Simulation summary

Task: estimate the DFT (r2SCAN) result for a (110) slab of BeGeAs2 in I-42d (11.4-Å-thick slab).
Answer: CBM depth below vacuum 4.71 eV

Task: estimate the HISS result for a (11-20) slab of Rb2YScS4 in P-3m1 (3.9-Å-thick slab).
Answer: CBM depth below vacuum 1.83 eV

Q: What does DFT (LDA) give for a (11-20) slab of SrAuP in P-6m2 (8.6-Å-thick slab)?
A: The CBM depth below vacuum is 2.95 eV.

Task: estimate the hybrid DFT (HSE06) result for a (010) film of silver aluminum telluride (AgAlTe2) (~9 Å thick ({110} of the parent cubic lattice), outermost Te replaced by Se).
Answer: CBM depth below vacuum 4.10 eV

Q: What does DFT (PBEsol) give for a (100) slab of ordered Ga0.8Al0.2Sb in I-4 (9.7-Å-thick slab)?
A: The CBM depth below vacuum is 4.22 eV.

Task: estimate the DFT (r2SCAN) result for the (11-20) surface of NaLi2LaP2 in P-3m1 (10.7 Å film).
Answer: CBM depth below vacuum 2.57 eV

Q: What does DFT (r2SCAN) give for a (101) slab of Hg2SiS4 in I-42m (15.1-Å-thick slab)?
A: The CBM depth below vacuum is 4.65 eV.

Task: estimate the r²SCAN+SOC result for a (110) slab of Ta2S3 in P21/m (8.6-Å-thick slab).
Answer: CBM depth below vacuum 3.14 eV

Task: estimate the HSE06+D3(BJ) result for a sheet of SnAu2F8 in P-1 (number of layers: 1).
Answer: CBM depth below vacuum 6.91 eV

Task: estimate the r²SCAN+D3(BJ)-ATM result for a (010) slab of Lu2Zr2O7 in C2/m (9.2-Å-thick slab).
Answer: CBM depth below vacuum 2.30 eV

Q: What does hybrid DFT (HSE06) give for a (100) slab of InAl4P4As in Imm2 (7.9-Å-thick slab)?
A: The CBM depth below vacuum is 4.05 eV.

Task: estimate the hybrid DFT (HSE06) result for the (010) surface of Cd2ZnSeTe2 in Cm (4.4 Å film).
Answer: CBM depth below vacuum 3.12 eV

Q: What does DFT (LDA) give for a (100) film of TlInSe (thickness: approx. 11 Å, indexing: ordered cell, substitution: Cs for outermost Tl)?
A: The CBM depth below vacuum is 2.14 eV.

Task: estimate the DFT (PBEsol) result for a (010) slab of InAl2As3 in Cc (18.5-Å-thick slab).
Answer: CBM depth below vacuum 4.23 eV

Q: What does SCAN+rVV10 give for a (101) slab of RaAgPoF in P4/nmm (8.4-Å-thick slab)?
A: The CBM depth below vacuum is 2.14 eV.

Task: estimate the PBEsol+D3(BJ) result for a sheet of ordered In0.5Ga0.5S in P63mc (3-layer stack) (remark: doubtful).
Answer: CBM depth below vacuum 5.29 eV

Q: What does r²SCAN+D3(BJ) give for a sheet of TaMoSe4 in Cm (1 layer)?
A: The CBM depth below vacuum is 5.25 eV.

Task: estimate the N12-SX result for the (100) surface of Ba2CaS3 in Immm (4.3 Å film).
Answer: CBM depth below vacuum 1.46 eV

Q: What does HSE06+D3 give for a sheet of InSbS in C2/m (number of layers: 1)?
A: The CBM depth below vacuum is 3.22 eV.

Q: What does HISS give for the (110) surface of Hg2InSe in C2/m (7.8 Å film)?
A: The CBM depth below vacuum is 3.82 eV.

Task: estimate the rVV10 result for a sheet of ScBi2SbTe6 in Pm (number of layers: 1) (remark: doubtful).
Answer: CBM depth below vacuum 4.62 eV

Q: What does mBEEF give for a (100) slab of YCuOSe in P4/nmm (5.8-Å-thick slab)?
A: The CBM depth below vacuum is 2.88 eV.

Q: What does DFT (r2SCAN) give for the (100) surface of LaCoO3 in Pnma (5.3 Å film)?
A: The CBM depth below vacuum is 4.12 eV.

Task: estimate the r²SCAN+rVV10 result for a (010) slab of La4N2O3 in C2/m (7.3-Å-thick slab).
Answer: CBM depth below vacuum 1.46 eV

Q: What does hybrid DFT (HSE06) give for F_O (next to 2 Ge and 1 Pd) in a sheet of Pd2GeO6 (1 out of 30)?
A: The CBM depth below vacuum is 5.93 eV.

Q: What does HISS give for a (001) slab of CsBeF3 in P212121 (19.4-Å-thick slab)?
A: The CBM depth below vacuum is 0.40 eV.

Q: What does DFT (PBEsol) give for a (10-10) slab of indium sulfide (In2S3) in R-3c (5.7-Å-thick slab)?
A: The CBM depth below vacuum is 4.57 eV.

Q: What does hybrid DFT (HSE06) give for the (010) surface of Pb5SSe3Te in Cm (6.5 Å film)?
A: The CBM depth below vacuum is 3.76 eV.

Q: What does DFT (PBEsol) give for the (110) surface of Al2PAs in I-42d (5.9 Å film)?
A: The CBM depth below vacuum is 5.20 eV.

Task: estimate the hybrid DFT (HSE06) result for a (100) slab of Li3ClI2 in Imm2 (6.4-Å-thick slab).
Answer: CBM depth below vacuum 1.63 eV

Task: estimate the DFT (r2SCAN) result for a sheet of ordered W0.4Mo0.6Se2.
Answer: CBM depth below vacuum 3.93 eV

Task: estimate the TM result for a (11-20) slab of NaCd4P3 in R-3m (6.5-Å-thick slab).
Answer: CBM depth below vacuum 4.55 eV